First-principles data

Ga2Sb2Te5 [P-3m1], (0001) surface | DFT-LDA | work function 5.02 eV
Ag2BeSnTe4 [#82], gap: HSE06, wavelength: 589, thickness: 500 | r2SCAN with spin-orbit coupling, by independent particles and with the shift to HSE06's gap, where absorption reaches 1 per μm (remark: by direct transitions alone, 0.21 eV above the indirect gap) | photon energy at which absorption reaches 1 per μm with spin-orbit coupling 1.14 eV
Ca9Sn3O2 [#164] | r2SCAN+rVV10 | volume 24.6 Å³/atom
Mg2RhIn5 [#123], (110) slab | r2SCAN meta-GGA | adsorption energy of whole H2O in r2SCAN -1.16 eV
SrMn2P2 [#139] | r2SCANh | formation energy -1.01 eV/atom
Cu2InGaTe4 [#82], element: In | r2SCAN, with a core hole | mean In 3d5/2 binding energy with a core hole 444.71 eV | range of the In 3d5/2 binding energies over the sites 0.00 eV
orthorhombic cadmium metastannate, neutral vacancy on the Cd sublattice (V_Cd), Cd-rich limit | r2SCAN meta-GGA | formation energy 6.13 eV
Tl2HgSiTe4 [#121], (110) slab | r2SCAN+rVV10 | surface energy 0.30 J/m2